Computed values

Na3Li5Fe4O12 (C2) by r2SCAN+U (remark: the magnetic order is undecided) -> largest atomic moment 3.96 μB, magnetisation 0.21 T, lead of parallel spins over the best other order -5 meV per magnetic atom
KPS3 (#160) by DFT (r2SCAN) -> electronic permittivity by r2SCAN 3.55